With DFT-PBEsol, we obtain for CuMo2Ti (F-43m) (remark: doubtful) a resistivity ρ at 300 K of 58 micro-ohm cm.